At the harmonic transition-state theory on r²SCAN+rVV10//rev-vdW-DF2 level, CHCCHC_ad → 2 CHC_ad on Rh(100) (remark: the same calculation in rev-vdW-DF2 missed its lab check on barriers) shows a log10 of the forward rate constant in s⁻¹ (200 °C) of 4.3, a log10 of the forward rate constant in s⁻¹ (300 °C) of 5.9, a log10 of the forward rate constant in s⁻¹ (400 °C) of 7.1 and a log10 of the backward rate constant in s⁻¹ (300 °C, per site at unit coverages) of 1.6. According to harmonic transition-state theory on r²SCAN+rVV10//rev-vdW-DF2, the reaction Ni(acac)2* → Ni(acac)* + acac* on Al/Ni-terminated NiAl(110) precovered with 1.2 acac per nm² (1.64 nm² cell, acac: acetylacetonate) (remark: the same calculation in rev-vdW-DF2 missed its lab check on clean surfaces' barriers; the barrier may be far too high, as the path may not begin at the reactant's lowest pose; the path may rise further; only an estimate, as no saddle converged; may be too fast, as any rise to the separated fragments isn't counted) has a log10 of the forward rate constant in s⁻¹ (200 °C) of 5.2, a log10 of the forward rate constant in s⁻¹ (300 °C) of 6.8, a log10 of the forward rate constant in s⁻¹ (400 °C) of 7.9 and a log10 of the reaction probability per collision from the gas (300 °C, if the layer doesn't block it) of 0.0. According to harmonic transition-state theory on optB88-vdW//rev-vdW-DF2, the cleavage of CHCHCHCHC* into CHCCHCHC* and H* on Al/Cu-terminated η2-CuAl(001) (setting with b shortest and a longest) (remark: the same calculation in rev-vdW-DF2 missed its lab check on barriers) has a log10 of the forward rate constant in s⁻¹ (200 °C) of 0.4, a log10 of the forward rate constant in s⁻¹ (300 °C) of 2.6, a log10 of the forward rate constant in s⁻¹ (400 °C) of 4.2 and a log10 of the backward rate constant in s⁻¹ (300 °C, per site at unit coverages) of 3.8. At the harmonic transition-state theory on RPBE//rev-vdW-DF2 level, the reaction Ru(cyclo[C(CH(CH3)2)CHCHC(CH2)CHCH])(tmm)* → Ru(tmm)* + cyclo[C(CH(CH3)2)CHCHC(CH2)CHCH]* on Ru(0001) (tmm: trimethylenemethane) (remark: an adsorbate's ring lies on the surface, and has nearly left its metal; close to its periodic image, so may depend on the cell's size; the barrier may be too low, as DFT didn't follow the whole path) shows a log10 of the forward rate constant in s⁻¹ (200 °C) of 4.0, a log10 of the forward rate constant in s⁻¹ (300 °C) of 5.4 and a log10 of the forward rate constant in s⁻¹ (400 °C) of 6.4. According to harmonic transition-state theory on r²SCAN+rVV10//rev-vdW-DF2, CH₂C* → CHC* + H* on the Sc/Si-terminated ScSi(010) surface (lattice constants c < a < b) (remark: the same calculation in rev-vdW-DF2 missed its lab check on barriers) has a log10 of the forward rate constant in s⁻¹ (200 °C) of 3.8, a log10 of the forward rate constant in s⁻¹ (300 °C) of 5.4, a log10 of the forward rate constant in s⁻¹ (400 °C) of 6.5 and a log10 of the backward rate constant in s⁻¹ (300 °C, per site at unit coverages) of 5.7. According to harmonic transition-state theory on rev-vdW-DF2, the splitting of SiH₃CH₃* into CH₃* and SiH₃* on the silicon-terminated (110) face of Mo₃Si already carrying 5.9 adsorbed iodine atoms per square nanometer (surface cell area 1.35 nm²) (remark: this method missed its lab check on clean surfaces' barriers; the layer rearranges into a higher form than its reference, and a lower one may exist) has a log10 of the forward rate constant in s⁻¹ (200 °C) of -6.4, a log10 of the forward rate constant in s⁻¹ (300 °C) of -3.7, a log10 of the forward rate constant in s⁻¹ (400 °C) of -1.8 and a log10 of the reaction probability per collision from the gas (300 °C, if the layer doesn't block it) of -16.7. According to harmonic transition-state theory on r²SCAN+rVV10//rev-vdW-DF2, CHN(C)CHCHN* → CHCHN* + CHNC* on Co/Si-terminated CoSi₂(110) (remark: the same calculation in rev-vdW-DF2 missed its lab check on barriers; the surface itself rearranges; the barrier may be far too high, as the path may not begin at the reactant's lowest pose) has a log10 of the forward rate constant in s⁻¹ (200 °C) of 5.7, a log10 of the forward rate constant in s⁻¹ (300 °C) of 7.1 and a log10 of the forward rate constant in s⁻¹ (400 °C) of 8.1. According to harmonic transition-state theory on rev-vdW-DF2, the decomposition of NiCl₂* to NiCl* + Cl* over Ni/Si-terminated NiSi(111) in the presence of preadsorbed atomic hydrogen (2.6 atoms/nm²) (surface cell area 1.16 nm²) (remark: this method missed its lab check on clean surfaces' barriers; the layer rearranges into a higher form than its reference, and a lower one may exist; it may split as it lands) has a log10 of the forward rate constant in s⁻¹ (200 °C) of 7.0, a log10 of the forward rate constant in s⁻¹ (300 °C) of 8.0 and a log10 of the forward rate constant in s⁻¹ (400 °C) of 8.6.